A C atom (bonded to 3 H and N; C-N 1.48 Å) of intact adsorbed Hf(NEtMe)4 on F-terminated α-cristobalite SiO2(101) (4.9 F/nm²) (adsorbed at a surface density of 0.61 × 10¹⁴ per cm²) was studied in r2SCAN ΔSCF on r2SCAN+rVV10 geometries (remark: not checked against measurements), where its C 1s core-level shift (CLS) vs. C bonded to 3 H and N in gas-phase TEMAH, averaged over 4 such atoms equals 0.82 eV, its ground-state (initial-state) contribution to the C 1s binding-energy shift relative to C bonded to 3 H and N in gaseous Hf(NEtMe)4, averaged over 4 such atoms equals 1.49 eV and its C 1s core-level shift, final-state (screening) term, referenced to the average over 4 C bound to 3 H and N in gaseous TEMAH equals -0.67 eV.
A C atom (in C5H7O2; bonded to 2 O and 2 C) of reacted acetylacetone (enol) (split into C5H7O2 (on C) and H (on C)) on symmetrically dimerized bare diamond(100)(2×1) surface (adsorbed at a surface density of 0.99 × 10¹⁴ per cm²) was studied in r2SCAN ΔSCF on r2SCAN+rVV10 geometries (remark: not checked against measurements; other products may be lower), where its C 1s binding energy shift vs. gas-phase acetylacetone (reference C bonded to O and 2 C, bond lengths to non-H atoms 1.25, 1.43 and 1.50 Å) equals 0.29 eV, its initial-state part of the C 1s shift (relative to C bonded to O and 2 C in gaseous Hacac, 1.25, 1.43 and 1.50 Å from its heavy neighbours) equals 1.70 eV and its final-state (screening) part of the C 1s shift (relative to C bonded to O and 2 C in gaseous Hacac, 1.25, 1.43 and 1.50 Å from its heavy neighbours) equals -1.41 eV.